Simulation summary

crystal; case; functional; remark; result
FE KNbO3 (tetragonal, P4mm, (001) orientation) contacted on both sides by VN(001) electrodes shorted together; 16 cation planes thick, ending in NbO2 below and KO above, rock-salt VN strained to fit the film, started as one domain, polarized away from the top interface, at the interface that the polarization points away from; r2SCAN+rVV10; not checked against measurements; "distance from the film's outermost cations to the electrode's first plane 2.65 Å; buckling of the electrode's first plane 0.82 Å; Bader charge of the nearer half of the electrode 2.84 e/nm²; mean Bader charge of the film's outermost O -1.07 e; greatest height of the film's O beyond its outermost cations 0.50 Å"
tetragonal P4mm PbTiO3(001) slab between two Ru-terminated RuAl(001) contacts held at the same potential; 16 cation planes thick, ending in TiO2 below and PbO above, CsCl-type RuAl strained to fit the film, abrupt single-domain model, polarized away from the top interface, at the interface that the polarization points toward; r2SCAN+rVV10; "not checked against measurements; the electrode is strained by up to 8.0%"; "distance from the film's outermost cations to the electrode's first plane 1.87 Å; buckling of the electrode's first plane 0.00 Å; Bader charge of the nearer half of the electrode -0.06 e/nm²; mean Bader charge of the film's outermost O -1.21 e; greatest height of the film's O beyond its outermost cations -0.26 Å"
(0001)-oriented wurtzite Al0.67Sc0.33N between shorted (110)-oriented tungsten electrodes; 10 cation planes thick, ordered alloy with zigzag chains of the rarer cation, bcc W strained to fit the film, abrupt single-domain model, at the interface that the polarization points toward; r2SCAN+rVV10; not checked against measurements; "distance from the film's outermost cations to the electrode's first plane 2.61 Å; buckling of the electrode's first plane 0.37 Å; Bader charge of the nearer half of the electrode -3.73 e/nm²; mean Bader charge of the film's outermost N -2.21 e; greatest height of the film's N beyond its outermost cations -0.30 Å"
polar o-phase (Pca21) Hf0.5Zr0.5O2 (111) layer between two grounded Ir (111) contacts; 6 cation planes thick, ordered alloy, fcc Ir strained to fit the film, abrupt single-domain model, polarization counted from cubic fluorite, with 1/2 O removed and 1/2 N added for each outermost cation at its top interface, polarized toward the top interface, at the interface that the polarization points toward; r2SCAN+rVV10; not checked against measurements; "distance from the film's outermost cations to the electrode's first plane 2.61 Å; buckling of the electrode's first plane 0.10 Å; Bader charge of the nearer half of the electrode -0.48 e/nm²; mean Bader charge of the film's outermost N -1.25 e; mean Bader charge of the film's outermost O -1.28 e; greatest height of the film's N beyond its outermost cations 1.26 Å"
short-circuited metal-ferroelectric-metal capacitor of P4mm PbTiO3(001) with RuO2-terminated SrRuO3(001) as the metal; 17 cation planes thick, ending in PbO, cubic perovskite SrRuO3 strained to fit the film, abrupt single-domain model, with Ca in place of all the outermost cations at its top interface, polarized toward the top interface, at the interface that the polarization points away from; r2SCAN+rVV10; not checked against measurements; "distance from the film's outermost cations to the electrode's first plane 2.30 Å; buckling of the electrode's first plane 0.11 Å; Bader charge of the nearer half of the electrode 0.05 e/nm²; mean Bader charge of the film's outermost O -1.10 e; greatest height of the film's O beyond its outermost cations 0.28 Å"
shorted capacitor of tetragonal (P4mm) BaTiO3 (001) on SrO-ended SrRuO3(001) and under Pd(001); 17 cation planes thick, ending in TiO2, cubic perovskite SrRuO3 and fcc Pd strained to fit the film, abrupt single-domain model, polarized away from the top interface, reached by spontaneous reversal from the opposite polarity, at the interface that the polarization points away from; r2SCAN+rVV10; not checked against measurements; "distance from the film's outermost cations to the electrode's first plane 2.21 Å; buckling of the electrode's first plane 0.00 Å; Bader charge of the nearer half of the electrode 0.71 e/nm²; mean Bader charge of the film's outermost O -1.18 e; greatest height of the film's O beyond its outermost cations 0.09 Å"
(001)-oriented polar orthorhombic Hf0.5Zr0.5O2 (space group Pca2_1) between short-circuited titanium-terminated TiN(111) electrodes; 8 cation planes thick, ordered alloy, rock-salt TiN strained to fit the film, single domain, polarization counted from cubic fluorite, with Si in place of all the outermost cations at its top interface, polarized away from the top interface, at the interface that the polarization points away from; r2SCAN+rVV10; "not checked against measurements; an interface reacted; the film became distorted at an interface; the film reconstructed here"; "distance from the film's outermost cations to the electrode's first plane 2.56 Å; buckling of the electrode's first plane 0.22 Å; Bader charge of the nearer half of the electrode 7.88 e/nm²; mean Bader charge of the film's outermost O -1.50 e; greatest height of the film's O beyond its outermost cations 1.52 Å"
a shorted capacitor of wurtzite ZnO (0001) between RuAl(110) electrodes; 8 cation planes thick, CsCl-type RuAl strained to fit the film, abrupt single-domain model, at the interface that the polarization points toward; r2SCAN+rVV10; "not checked against measurements; the electrode is strained by up to 6.2%; an electrode reconstructed"; "distance from the film's outermost cations to the electrode's first plane 2.40 Å; buckling of the electrode's first plane 0.21 Å; Bader charge of the nearer half of the electrode -0.91 e/nm²; mean Bader charge of the film's outermost O -1.24 e; greatest height of the film's O beyond its outermost cations -0.69 Å"
short-circuited MoSi2(110)/wurtzite Al0.86B0.14N(0001)/MoSi2(110) capacitor; 8 cation planes thick, ordered alloy with zigzag chains of the rarer cation, tetragonal MoSi2 strained to fit the film, abrupt single-domain model, at the interface that the polarization points toward; r2SCAN+rVV10; "not checked against measurements; an electrode reconstructed"; "distance from the film's outermost cations to the electrode's first plane 2.48 Å; buckling of the electrode's first plane 0.27 Å; Bader charge of the nearer half of the electrode -4.90 e/nm²; mean Bader charge of the film's outermost N -2.35 e; greatest height of the film's N beyond its outermost cations -0.06 Å"
Re/o-Hf0.5Zr0.5O2/Re stack in short circuit ((111)-oriented Pca2_1 film, (0001)-oriented metal); 6 cation planes thick, ordered alloy, hcp Re strained to fit the film, abrupt single-domain model, polarization counted from cubic fluorite, at the interface that the polarization points toward; r2SCAN+rVV10; not checked against measurements; "distance from the film's outermost cations to the electrode's first plane 2.89 Å; buckling of the electrode's first plane 0.33 Å; Bader charge of the nearer half of the electrode -0.58 e/nm²; mean Bader charge of the film's outermost O -1.29 e; greatest height of the film's O beyond its outermost cations 0.76 Å"
W/o-HfO2/W stack in short circuit ((001)-oriented Pca2_1 film, (110)-oriented metal); 8 cation planes thick, bcc W strained to fit the film, abrupt single-domain model, polarization counted from cubic fluorite, with 1/2 O removed and 1/2 N added for each outermost cation at its top interface, polarized away from the top interface, at the interface that the polarization points away from; r2SCAN+rVV10; not checked against measurements; "distance from the film's outermost cations to the electrode's first plane 2.84 Å; buckling of the electrode's first plane 0.29 Å; Bader charge of the nearer half of the electrode 4.22 e/nm²; mean Bader charge of the film's outermost N -1.49 e; mean Bader charge of the film's outermost O -1.24 e; greatest height of the film's N beyond its outermost cations 1.57 Å"
ferroelectric t-BaTiO3(001) (P4mm) between (001)-oriented platinum plates with no voltage across them; 17 cation planes thick, ending in BaO, fcc Pt strained to fit the film, abrupt single-domain model, with Pb in place of all the outermost cations at its top interface, polarized away from the top interface, at the interface that the polarization points away from; r2SCAN+rVV10; not checked against measurements; "distance from the film's outermost cations to the electrode's first plane 2.53 Å; buckling of the electrode's first plane 0.31 Å; Bader charge of the nearer half of the electrode 0.25 e/nm²; mean Bader charge of the film's outermost O -1.13 e; greatest height of the film's O beyond its outermost cations 0.31 Å"
tetragonal P4mm PbTiO3(001) slab between two Ni-terminated NiAl(001) contacts held at the same potential; 16 cation planes thick, ending in TiO2 below and PbO above, CsCl-type NiAl strained to fit the film, abrupt single-domain model, polarized away from the top interface, at the interface that the polarization points toward; r2SCAN+rVV10; not checked against measurements; "distance from the film's outermost cations to the electrode's first plane 1.80 Å; buckling of the electrode's first plane 0.00 Å; Bader charge of the nearer half of the electrode 0.48 e/nm²; mean Bader charge of the film's outermost O -1.22 e; greatest height of the film's O beyond its outermost cations -0.13 Å"
short-circuit capacitor model of (001) Hf0.5Zr0.5O2 in the monoclinic P21/c structure, contacted on both sides by IrO2(100) with O termination; 8 cation planes thick, ordered alloy, clamped to the polar phase's lattice, twofold axis a along the polar phase's long axis, rutile IrO2 strained to fit the film, abrupt single-domain model, at the narrower of its two interfaces; r2SCAN+rVV10; "not checked against measurements; the film reconstructed here"; "distance from the film's outermost cations to the electrode's first plane 1.79 Å; buckling of the electrode's first plane 0.50 Å; Bader charge of the nearer half of the electrode -1.18 e/nm²; mean Bader charge of the film's outermost O -1.16 e; greatest height of the film's O beyond its outermost cations 1.17 Å"
a shorted capacitor of polar (Pca21) Hf0.5Zr0.5O2 (001) between Ta-ended TaN(111) electrodes; 8 cation planes thick, ordered alloy, rock-salt TaN strained to fit the film, abrupt single-domain model, polarization counted from cubic fluorite, with 1/2 H added for each outermost cation at its top interface, polarized away from the top interface, at the interface that the polarization points toward; r2SCAN+rVV10; not checked against measurements; "distance from the film's outermost cations to the electrode's first plane 2.54 Å; buckling of the electrode's first plane 0.38 Å; Bader charge of the nearer half of the electrode 1.37 e/nm²; mean Bader charge of the film's outermost O -1.32 e; greatest height of the film's O beyond its outermost cations 0.99 Å"
(001)-oriented polar orthorhombic Hf0.5Zr0.5O2 (space group Pca2_1) between short-circuited oxygen-terminated RuO2(100) electrodes; 10 cation planes thick, ordered alloy, rutile RuO2 strained to fit the film, abrupt single-domain model, polarization counted from cubic fluorite, at the interface that the polarization points toward; r2SCAN+rVV10; "not checked against measurements; the film reconstructed here"; "distance from the film's outermost cations to the electrode's first plane 1.48 Å; buckling of the electrode's first plane 0.53 Å; Bader charge of the nearer half of the electrode -2.38 e/nm²; mean Bader charge of the film's outermost O -1.15 e; greatest height of the film's O beyond its outermost cations 1.25 Å"
shorted capacitor of tetragonal (P4mm) PbTiO3 (001) on SrO-ended SrRuO3(001) and under Ag(001); 17 cation planes thick, ending in TiO2, cubic perovskite SrRuO3 and fcc Ag strained to fit the film, abrupt single-domain model, polarized away from the top interface, at the interface that the polarization points away from; r2SCAN+rVV10; "not checked against measurements; the top electrode is strained by up to 5.0%"; "distance from the film's outermost cations to the electrode's first plane 2.57 Å; buckling of the electrode's first plane 0.00 Å; Bader charge of the nearer half of the electrode 2.16 e/nm²; mean Bader charge of the film's outermost O -1.19 e; greatest height of the film's O beyond its outermost cations 0.31 Å"
(0001)-oriented wurtzite Ga0.67Sc0.33N between short-circuited nitrogen-terminated VN(111) electrodes; film thickness 8 cation layers, ordered zigzag chains of the minor cation, B1-VN constrained to the film's in-plane lattice, abrupt junctions, one domain, polarization away from the junction considered; r2SCAN+rVV10; "not checked against measurements; an electrode reconstructed"; "distance from the film's outermost cations to the electrode's first plane 2.54 Å; buckling of the electrode's first plane 0.30 Å; Bader charge of the nearer half of the electrode 0.26 e/nm²; mean Bader charge of the film's outermost N -1.39 e; greatest height of the film's N beyond its outermost cations 0.93 Å"
short-circuit capacitor model of (001) ZrO2 in the monoclinic P21/c structure, contacted on both sides by TaN(111) with Ta termination; 8 cation planes thick, clamped to the polar phase's lattice, twofold axis a along the polar phase's long axis, rock-salt TaN strained to fit the film, abrupt single-domain model, at the narrower of its two interfaces; r2SCAN+rVV10; "not checked against measurements; the film reconstructed here"; "distance from the film's outermost cations to the electrode's first plane 2.61 Å; buckling of the electrode's first plane 0.42 Å; Bader charge of the nearer half of the electrode 3.79 e/nm²; mean Bader charge of the film's outermost O -1.34 e; greatest height of the film's O beyond its outermost cations 1.41 Å"
shorted capacitor of polar (Pca21) Hf0.5Zr0.5O2 (001) on Ti-ended TiN(111) and under Au(111); 8 cation planes thick, ordered alloy, rock-salt TiN and fcc Au strained to fit the film, abrupt single-domain model, polarization counted from cubic fluorite, polarized away from the top interface, at the interface that the polarization points away from; r2SCAN+rVV10; "not checked against measurements; the film became distorted at an interface; the film reconstructed here"; "distance from the film's outermost cations to the electrode's first plane 3.41 Å; buckling of the electrode's first plane 0.08 Å; Bader charge of the nearer half of the electrode 1.04 e/nm²; mean Bader charge of the film's outermost O -1.23 e; greatest height of the film's O beyond its outermost cations 1.23 Å"
ferroelectric t-PbZr0.5Ti0.5O3(001) (P4mm) between (001)-oriented rhodium plates with no voltage across them; 16 cation planes thick, ending in (Zr,Ti)O2 below and PbO above, ordered alloy, fcc Rh strained to fit the film, single domain, polarized away from the top interface, at the interface that the polarization points away from; r2SCAN+rVV10; "not checked against measurements; the electrode is strained by up to 6.0%; an interface reacted"; "distance from the film's outermost cations to the electrode's first plane 2.63 Å; buckling of the electrode's first plane 0.52 Å; Bader charge of the nearer half of the electrode 1.94 e/nm²; mean Bader charge of the film's outermost O -1.06 e; greatest height of the film's O beyond its outermost cations 1.48 Å"
shorted capacitor of tetragonal (P42/nmc) HfO2 (100) between O-ended IrO2(100) electrodes; 8 cation planes thick, clamped to the polar phase's lattice, pseudocubic indices, fourfold axis in the plane along the polar phase's long axis, rutile IrO2 strained to fit the film, abrupt single-domain model, at the wider of its two interfaces; r2SCAN+rVV10; "not checked against measurements; the electrode is strained by up to 5.1%; the film didn't stay uniform, so its phase and any polarization are only the starting ones; an electrode reconstructed; the film reconstructed here"; "distance from the film's outermost cations to the electrode's first plane 1.66 Å; buckling of the electrode's first plane 0.39 Å; Bader charge of the nearer half of the electrode -1.29 e/nm²; mean Bader charge of the film's outermost O -1.13 e; greatest height of the film's O beyond its outermost cations 1.13 Å"
tetragonal P4mm PbZr0.5Ti0.5O3(001) slab between two Ir-terminated IrAl(001) contacts held at the same potential; 16 cation planes thick, ending in (Zr,Ti)O2 below and PbO above, ordered alloy, CsCl-type IrAl strained to fit the film, abrupt single-domain model, polarized toward the top interface, at the interface that the polarization points toward; r2SCAN+rVV10; "not checked against measurements; the electrode is strained by up to 5.7%"; "distance from the film's outermost cations to the electrode's first plane 2.67 Å; buckling of the electrode's first plane 0.02 Å; Bader charge of the nearer half of the electrode -2.10 e/nm²; mean Bader charge of the film's outermost O -1.21 e; greatest height of the film's O beyond its outermost cations -0.36 Å"
shorted capacitor of polar (Pca21) Hf0.5Zr0.5O2 (001) on Ti-ended TiN(111) and under Mo(110); 8 cation planes thick, ordered alloy, rock-salt TiN and bcc Mo strained to fit the film, abrupt single-domain model, polarization counted from cubic fluorite, polarized away from the top interface, at the interface that the polarization points away from; r2SCAN+rVV10; "not checked against measurements; the film became distorted at an interface"; "distance from the film's outermost cations to the electrode's first plane 2.75 Å; buckling of the electrode's first plane 0.29 Å; Bader charge of the nearer half of the electrode 2.87 e/nm²; mean Bader charge of the film's outermost O -1.25 e; greatest height of the film's O beyond its outermost cations 1.45 Å"
a shorted capacitor of wurtzite Zn0.67Mg0.33O (0001) between Pd(111) electrodes; 8 cation planes thick, ordered alloy with zigzag chains of the rarer cation, fcc Pd strained to fit the film, abrupt single-domain model, at the interface that the polarization points toward; r2SCAN+rVV10; not checked against measurements; "distance from the film's outermost cations to the electrode's first plane 2.30 Å; buckling of the electrode's first plane 0.16 Å; Bader charge of the nearer half of the electrode -2.52 e/nm²; mean Bader charge of the film's outermost O -1.38 e; greatest height of the film's O beyond its outermost cations -0.67 Å"
a shorted capacitor of wurtzite AlN (0001) between Ru(0001) electrodes; 8 cation planes thick, hcp Ru strained to fit the film, abrupt single-domain model, with 1/3 H added for each outermost cation at its top interface, polarized toward the top interface, at the interface that the polarization points away from; r2SCAN+rVV10; not checked against measurements; "distance from the film's outermost cations to the electrode's first plane 2.64 Å; buckling of the electrode's first plane 0.06 Å; Bader charge of the nearer half of the electrode 2.90 e/nm²; mean Bader charge of the film's outermost N -2.08 e; greatest height of the film's N beyond its outermost cations 0.63 Å"
(0001)-oriented wurtzite Al0.67Sc0.33N between short-circuited titanium-terminated TiN(111) electrodes; 8 cation planes thick, ordered alloy with zigzag chains of the rarer cation, rock-salt TiN strained to fit the film, single domain, with In in place of all the outermost cations at its top interface, polarized away from the top interface, at the interface that the polarization points toward; r2SCAN+rVV10; "not checked against measurements; the electrode is strained by up to 5.6%; an interface reacted"; "distance from the film's outermost cations to the electrode's first plane 2.59 Å; buckling of the electrode's first plane 0.24 Å; Bader charge of the nearer half of the electrode 0.15 e/nm²; mean Bader charge of the film's outermost N -2.23 e; greatest height of the film's N beyond its outermost cations -0.48 Å"
a shorted capacitor of tetragonal (P42/nmc) Hf0.5Zr0.5O2 (100) between RuAl(110) electrodes; 8 cation planes thick, ordered alloy, clamped to the polar phase's lattice, pseudocubic indices, fourfold axis in the plane along the polar phase's long axis, CsCl-type RuAl strained to fit the film, abrupt single-domain model, at the narrower of its two interfaces; r2SCAN+rVV10; not checked against measurements; "distance from the film's outermost cations to the electrode's first plane 2.54 Å; buckling of the electrode's first plane 0.59 Å; Bader charge of the nearer half of the electrode 2.75 e/nm²; mean Bader charge of the film's outermost O -1.42 e; greatest height of the film's O beyond its outermost cations 1.25 Å"
shorted capacitor of wurtzite Al0.67Sc0.33N (0001) on Pt(111) and under Ti(0001); 8 cation planes thick, ordered alloy with zigzag chains of the rarer cation, fcc Pt and hcp Ti strained to fit the film, single domain, polarized toward the top interface, at the interface that the polarization points toward; r2SCAN+rVV10; "not checked against measurements; an electrode reconstructed; an interface reacted"; "distance from the film's outermost cations to the electrode's first plane 2.32 Å; buckling of the electrode's first plane 1.91 Å; Bader charge of the nearer half of the electrode 18.14 e/nm²; mean Bader charge of the film's outermost N -1.93 e; greatest height of the film's N beyond its outermost cations 3.02 Å"
Ru/o-HfO2/Ru stack in short circuit ((111)-oriented Pca2_1 film, (0001)-oriented metal); 6 cation planes thick, hcp Ru strained to fit the film, abrupt single-domain model, polarization counted from cubic fluorite, with 1 O added for each outermost cation at its top interface, polarized toward the top interface, at the interface that the polarization points away from; r2SCAN+rVV10; not checked against measurements; "distance from the film's outermost cations to the electrode's first plane 2.92 Å; buckling of the electrode's first plane 0.15 Å; Bader charge of the nearer half of the electrode 1.46 e/nm²; mean Bader charge of the film's outermost O -1.24 e; greatest height of the film's O beyond its outermost cations 1.00 Å"